Simulation summary

Calculations on InGaAl2SiO8 [Cm] with PBE+D3 yield an electron band mass of 0.36 mₑ.

Calculations on 3R-moly disulfide with non-SCC DFTB+LJ (tight binding) yield an electron band mass of 0.90 mₑ. When MoS2 (P63/mmc) is measured, the electron mass is 0.85 m_e (approximate, electron-doped surface layer, density of order 1e13 cm-2, ARPES).

Calculations on In6Se5S [Cm] with r2SCAN+D3(BJ) yield an electron band mass of 0.13 mₑ.

With GGA-PBE, we obtain for TiSnP$_{2}$N$_{6}$ [Imm2] an electron band mass of 0.79 mₑ.

Calculations on perovskite potassium trifluoromagnesate with GGA-PBEsol yield an electron band mass of 0.51 mₑ.

With GGA-PBE, we obtain for TaNbAs$_{2}$O$_{10}$ [P4mm] an electron band mass of 0.51 mₑ.

With GGA-PBE, we obtain for In$_{3}$AlO$_{6}$ [Cm] an electron band mass of 0.18 mₑ.

With DFT-LDA, we obtain for Mg$_{2}$PCl [P-6m2] an electron band mass of 0.26 mₑ.

With vdW-DF-cx, we obtain for AgCuAl$_{2}$O$_{4}$ [P-6m2] an electron band mass of 0.64 mₑ.

With PBE+D3(BJ), we obtain for InAlO3 [Cm] an electron band mass of 0.26 mₑ.

With PW91, we obtain for Y$_{2}$HfZrO$_{7}$ [Imma] an electron band mass of 0.70 mₑ.

Calculations on Sn2PtS3Se3 [Cm] with rVV10 (remark: doubtful) yield an electron band mass of 0.58 mₑ.

Calculations on MgHg$_{2}$Te$_{3}$ [I-4m2] with GGA-PBEsol (remark: doubtful: the gap is so narrow that the bands may be inverted) yield an electron band mass of 0.02 mₑ.

With DFT-LDA, we obtain for a two-dimensional structure of diantimony tritelluride [R-3m] (N = 3 layers) (remark: doubtful: the gap is so narrow that the bands may be inverted) an electron band mass of 0.08 mₑ.

With r²SCAN, we obtain for Si$_{3}$SnGe$_{2}$ [Cm] (remark: doubtful) an electron band mass of 0.23 mₑ.

Calculations on Ga4Al2SbPAs4 [C2] with GGA-PBEsol yield an electron band mass of 0.06 mₑ.

With WC, we obtain for Sc$_{2}$GaN$_{3}$ [I4/mmm] an electron band mass of 0.24 mₑ.

With GGA-PBE, we obtain for Cs$_{6}$InAs$_{3}$ [P2$_{1}$/m] an electron band mass of 0.19 mₑ.

With r²SCAN, we obtain for Ga3AlSb2As2 [Pm] (remark: doubtful) an electron band mass of 0.07 mₑ.

Calculations on Zr$_{3}$SnC$_{4}$ [P-43m] with WC yield an electron band mass of 0.30 mₑ.

With mBJ, we obtain for orthorhombic Ag4SeSO8 [F222] an electron band mass of 0.56 mₑ.

With PBE+D3(BJ), we obtain for monoclinic ordered Mg0.5Cd0.5Cl2 [C2/m] an electron band mass of 0.45 mₑ.

Calculations on Hf$_{2}$NiPtGe$_{2}$ [P-4m2] with r²SCAN yield an electron band mass of 0.60 mₑ.

With revPBE, we obtain for Sc$_{2}$GeSiO$_{7}$ [Cm] an electron band mass of 2.44 mₑ.